First-principles data

1. Y₆InAl₅ [Immm]: r2SCAN meta-GGA permittivity at 633 nm (ε1) -2.7, permittivity at 633 nm (ε2) 31
2. Ag₂CuSbTe₄ [I4̄2m], 121Sb Mössbauer resonance: r²SCAN+rVV10 isomer shift against InSb (Sb) -2.44 mm/s, quadrupole coupling (Sb) 0.11 mm/s, field gradient Vzz (Sb) -0.24 ×10²¹ V/m², field gradient's asymmetry (Sb) 0.00